Compound; System; Method; Remark; Common logarithm of k_des in s⁻¹ for the molecularly adsorbed species leaving intact at 150 °C; Common logarithm of k_des in s⁻¹ for the molecularly adsorbed species leaving intact at 250 °C; Common logarithm of k_des in s⁻¹ for the molecularly adsorbed species leaving intact at 350 °C
OH-covered Cu2O(100) (5.6 bridging OH per nm²), a model for native Cu oxide; "bis(ethylcyclopentadienyl)ruthenium adsorbed on a full inhibitor layer of acetic acid (bound by AcOH + OH* → C2H3O2* + H2O; 5.6 per nm²), in-plane cell area 1.43 nm²"; transition-state theory on optB88-vdW//r2SCAN+rVV10; "not checked against measurements; with estimated vibrations"; 10.0; 11.6; 12.6